DFT results

crystal, space group, case, theory, remark, result, experimental value
NbWPd8, "P4/m, no. 83", -, GGA-PBEsol, -, enthalpy of formation -0.3 eV/atom, -
Hf2TaS5Te, P3m1, -, HSE, -, DOS near EF (about ±0.2 eV) 0.251 states/eV per atom, -
La2Rh4FeBi3, P-4m2, -, GGA-PBEsol, not the ground state, DOS near EF (about ±0.2 eV) 0.686 states/eV per atom; near-EF spin polarization -15.93 %; Hill-averaged shear modulus GH 31.48 GPa; Young's modulus (Voigt–Reuss–Hill average) 86.76 GPa; C11 155.7 GPa; C12 81.05 GPa, -
Lu2ScAgO6, P-1, -, r²SCAN, -, CBM effective mass 1.45 m0, -
KFeF6, R-3, -, GGA-PBEsol, -, maximum spin magnetic moment on a single atom 2.354 μ_B; median of the optical transition energies 4.863 eV, -
MgMn3SeSTe2, Cm, on the lattice of MgCd3SeSTe2, HSE, -, theoretical band gap Eg 1.7 eV, -
pyrite-type SiN2, -, -1.2% uniaxial strain along [001], GGA-PBEsol, -, CBM effective mass 0.65 m0, -
Pt4Au3Sn, "I4/mmm, no. 139", -, LDA, doubtful: it includes the strain energy of another functional's geometry, enthalpy of formation -0.1 eV/atom, -
BaHfNb2O8, "P-3m1, no. 164", -, DD-r2SCANH, -, theoretical minimum direct energy gap 7.297 eV, -
PtIn4, "Im-3m, no. 229", -, PET-OMat-S (machine-learned potential), -, bulk modulus B0 61 GPa, -
Al3BAs3Sb, Amm2, -1% uniaxial strain along [001], r2SCANh, -, theoretical band gap Eg 1.5 eV, -
Ru5CoNi2, I4/mmm, at 16 GPa, r²SCAN, -, DOS near EF (about ±0.2 eV) 0.971 states/eV per atom; near-EF spin polarization 4.36 %; maximum spin magnetic moment on a single atom 1.585 μ_B, -
ScTi2VO6, R3, -, r²SCAN, -, magnetic moment 0.4 μB per atom, -
Zn2InSb2, "I4/mmm, no. 139", "+2.4% biaxial strain in the (110) plane, other dimensions held", LDA (VWN), -, DOS near EF (about ±0.2 eV) 0.317 states/eV per atom, -
Al3Ga4P6As, R3m, -, MACE-MPA-0 (machine-learned potential), -, C44 37.39 GPa; Poisson's ratio (Voigt–Reuss–Hill average) 0.287; Vickers hardness (empirical model) 6.407 GPa; polycrystalline longitudinal sound velocity 6.394 km/s; isotropic aggregate VS 3.494 km/s; ΘD (elastic) 419.3 K, -
Ni7Ge3Si, "P-6m2, no. 187", -, SevenNet-l3i5 (machine-learned potential), -, volume per atom 12 Å^3/atom, -
Sc3Cu4, "I4/mmm, no. 139", -, MACE-MPA-0 (machine-learned potential), -, enthalpy of formation -0.2 eV/atom, -
MnRu5Si4, "P4/mmm, no. 123", -, HSE, not the ground state, theoretical band gap Eg 0.0 eV, -
ZrMnPt2, "Pmmm, no. 47", +1% biaxial strain in the (001) plane, GGA-PBEsol, not the ground state, DOS near EF (about ±0.4 eV) 0.853 states/eV per atom; maximum spin magnetic moment on a single atom 2.790 μ_B; strain energy 2.336 meV/atom; mean in-plane stress (negative in compression) 2.339 GPa, -
CuSb, "P2_1/m, no. 11", -, r²SCAN, -, DOS near EF (about ±0.2 eV) 0.397 states/eV per atom; avg. Fermi velocity vF 9.874 10⁵ m/s, -
SbOCl, "P4/nmm, no. 129", on the lattice of SbOBr, HSE06+D3, -, mean nearest-neighbor separation 2.494 Å; average nearest-neighbor distance at the 8-coordinate Cl site 3.094 Å, -
FeCo4In5, "P4/mmm, no. 123", -, r²SCAN, -, DOS near EF (about ±0.2 eV) 0.580 states/eV per atom; near-EF spin polarization -32.97 %; maximum spin magnetic moment on a single atom 2.729 μ_B, -
InGeSb, R3m, -, r²SCAN, -, DOS near EF (about ±0.2 eV) 0.417 states/eV per atom, -
SrHOF, "P6_3mc, no. 186", +1.5% shear strain between [1-100] and [11-20], GGA-PBEsol, -, theoretical band gap Eg 4.6 eV, -
CuNbO3, "R-3, no. 148", -, CAM-B3LYP, -, theoretical band gap Eg 5.2 eV, "CuNbO3 (monoclinic, C2/m): band gap 2.0 eV"
K2CuAuCl6, "I4/mmm, no. 139", +0.5% biaxial strain in the (001) plane, GGA-PBEsol, doubtful: the gap is so narrow that the bands may be crossed or inverted, theoretical minimum direct energy gap 0.171 eV, -
C6H2Br2N2O, "P2_12_12_1, no. 19", -, rVV10, -, CBM effective mass 4.10 m0, -
GaBN2, P3m1, -, r2SCAN+rVV10, -, ρ_calc 3.736 g/cm3; mean nearest-neighbor separation 1.690 Å; length of lattice vector a 2.885 Å; lattice parameter c 20.08 Å; average nearest-neighbor distance at the 3-coordinate Ga site 1.714 Å, -
ordered K0.25Rb0.75LiTe, "I4mm, no. 107", "-1.5% biaxial strain in the (001) plane, other dimensions held", PET-MAD-S 1.6+D3(BJ) (machine-learned potential), -, strain energy 2.253 meV/atom; mean in-plane stress (negative in compression) -0.810 GPa, -
EuZnBi, "P6_3/mmc, no. 194", -, GGA-PBEsol, -, enthalpy of formation -0.5 eV/atom, -
MgZnHfO4, "Imma, no. 74", -, r²SCAN, -, CBM effective mass 0.39 m0, -
RuCuZn2, P4/mmm, -, r²SCAN, -, ρ_calc 9.457 g/cm3; mean nearest-neighbor separation 2.558 Å, -